First-principles data

wurtzite aluminum nitride, O substituting for N next to Si substituting for Al, charge +1, spin 1/2, about Cs symmetry, nucleus: Al with 4 N at 1.87 to 1.92 Å, 3.02 Å from the atom with the most spin, mean of 2 alike by DD-PBE0 on HSE06 geometries (remark: this charge is never the stable one; the isotropic part lacks core polarization) => isotropic component of the aluminum-27 hyperfine interaction 30.5 MHz, ²⁷Al anisotropic hyperfine constant b (A∥ = a + 2b) 1.76 MHz
alpha-alumina, C substituting for O next to Mg substituting for Al, charge 0, spin 1/2, about C1 symmetry, nucleus: Al with 5 O at 1.79 to 2.06 Å and 1 C at 2.00 Å, 2.0 Å from the atom with the most spin by r2SCAN on HSE06 geometries (remark: the isotropic part lacks core polarization) => isotropic component of the aluminum-27 hyperfine interaction 12.4 MHz, ²⁷Al anisotropic hyperfine constant b (A∥ = a + 2b) 5.24 MHz